{"formula": "amorphous InGaZnO4 quenched at 270 K/ps", "case": "Ga atom (bonded to 4 O; 3.56 Å from the defect) at interstitial H (charge +1; as a hydroxyl; nearest metals Ga at 2.3 Å, Zn at 2.5 Å, Zn at 2.6 Å, Ga at 2.6 Å and Zn at 2.8 Å)", "xc": "HSE06 on r2SCAN geometries", "remark": "such values missed their lab check; a learned potential made the glass; includes a lasting rearrangement of the glass", "gallium-71 quadrupolar coupling C_Q [MHz]": 20.1}
{"formula": "perovskite cell of 8 BaTiO3 units with 4 of its titanium atoms replaced by tin", "case": "one quasi-random cell, stress-free, space group Cc", "xc": "r2SCAN+rVV10", "remark": "not checked against measurements", "normalised weight w_O at the valence band edge": 0.99, "titanium character of the conduction-band-edge states": 0.78, "oxygen character of the conduction-band-edge states": 0.14, "tin character of the conduction-band-edge states": 0.07}
{"formula": "gaseous SeMe(NCO)", "case": "name: (isocyanato)(methyl)selenium", "xc": "ωB97M-V//ωB97X-D3(BJ)", "contribution of selenium 4p atomic orbitals to the molecular orbital holding the excess electron in the relaxed anion [%]": 82, "contribution of nitrogen 2p atomic orbitals to the molecular orbital holding the excess electron in the relaxed anion [%]": 7, "RMS radius of the excess-electron orbital in the relaxed anion [angstrom]": 1.8}
{"formula": "bare Cu(111)", "case": "reaction BuCCH → C6H9* + H* (by C-H scission; BuCCH = 1-hexyne), 0.88 nm² cell, gas at 10 Pa", "xc": "transition-state theory on optB88-vdW//r2SCAN+rVV10", "remark": "r2SCAN+rVV10 missed its lab check on sticking probabilities; assumes that the H is carried off", "log10(r_net / s⁻¹) per site at 150 °C, competing reactions neglected": -3.4, "log10(r_net / s⁻¹) per site at 250 °C, competing reactions neglected": -0.7, "log10(r_net / s⁻¹) per site at 350 °C, competing reactions neglected": -0.6, "log10(r_net / s⁻¹) per site at 450 °C, competing reactions neglected": -0.5}